Computed values

Calculations on V_O near the a-HfO2/a-InGaZn4O7 interface (3.1 Å into the amorphous HfO2 from interface 2, at a site bonded to 3 Hf + 1 Zn) with TASK (remark: one site in one model; shallow levels aren't counted; a nearby site is lower; a lower state of another sort isn't counted; a lower structure may be missing) yield an equilibrium charge state over the entire bandgap of amorphous InGaZn4O7 of 2 e.